{"compound": "monoclinic ZrO2", "space_group": "P21/c", "system": "In on Zr's site", "method": "r²SCAN", "remark": "this charge state isn't settled", "Q_Bader(In), q = +2 [e]": 2.03, "Q_Bader(In), q = +1 [e]": 2.03}
{"compound": "(011̄2) InF₃ surface", "system": "top In atom (originally bonded to 6 F) carrying 1 C2H5 (the surface has 1 F fewer), periodic surface cell, 1.17 nm² in area", "method": "r2SCAN+rVV10", "remark": "a state may be metastable", "Bader atomic charge of In [e]": 1.91, "combined Bader charge of the ligands [e]": -0.27, "outward shift of the In atom [angstrom]": 0.23, "minimum bond length of the In atom to the surface [angstrom]": 2.11, "number of remaining In–surface bonds": 5}
{"compound": "In₂O₃(111) (bixbyite, Ia-3, fluorinated surface, 3.4 F/nm²)", "system": "top In atom (originally bonded to 3 O and 3 F) carrying 3 H (the surface has 3 F fewer), periodic surface cell, 1.78 nm² in area", "method": "r2SCAN+rVV10", "remark": "a state may be metastable", "Bader atomic charge of In [e]": 1.71, "combined Bader charge of the ligands [e]": -1.38, "outward shift of the In atom [angstrom]": 0.12, "minimum bond length of the In atom to the surface [angstrom]": 2.14, "number of remaining In–surface bonds": 3}
{"compound": "Al₇BN₈", "space_group": "Cm", "system": "boron-site indium, ordered alloy", "method": "r²SCAN", "Q_Bader(In), q = 0 [e]": 1.58, "Q_Bader(In), q = -2 [e]": 0.50}